Crystal; System; Theory; Remark; Forward barrier from the local minimum just before the transition state [eV]; Reverse barrier from the local minimum just after the transition state [eV]
surface reaction CH3C(C)CH_ads → CH3C(C)C_ads + H_ads on single-crystal Rh(111); -; non-spin-polarized r2SCAN+rVV10//rev-vdW-DF2; "the same calculation in rev-vdW-DF2 missed its lab check; these minima needn't be the lowest"; 0.719; 0.611
the reaction RuO(dmpd)* → Ru(dmpd)* + O* on Ru(10-11); dmpd: 2,4-dimethylpentadienyl; non-spin-polarized r2SCAN+rVV10//rev-vdW-DF2; "the same calculation in rev-vdW-DF2 missed its lab check; these minima needn't be the lowest"; 0.043; 0.157